## monoclinic ZrO2 (space group P21/c), electrons
PBEsol on HSE06 bands results
maximum phonon energy: 101 meV

## V2CaK2O7 (space group P-1, triclinic), n-type carriers
HSE06 with spin–orbit coupling results
remark: The electrons are so heavy that they may hop rather than move in bands, which the calculation assumes
thermoelectric power at 900 K and a carrier density of 1e+18 cm⁻³: -826 μV K⁻¹
thermoelectric power at 900 K and a carrier density of 1e+19 cm⁻³: -628 μV K⁻¹
thermoelectric power at 900 K and a carrier density of 1e+20 cm⁻³: -429 μV K⁻¹
thermoelectric power at 900 K and a carrier density of 1e+21 cm⁻³: -229 μV K⁻¹

## Cu3EuPb2Sr2O8 (space group P4/mmm, tetragonal)
r²SCAN results
shortest Cu–O bond length: 1.84 angstrom
shortest Pb–O bond length: 2.15 angstrom
shortest Eu–O bond length: 2.44 angstrom
shortest Sr–O bond length: 2.57 angstrom

## Be2GeSiN4 (space group I-4, tetragonal)
r²SCAN results
isochoric specific heat capacity (298 K): 0.616 J/g·K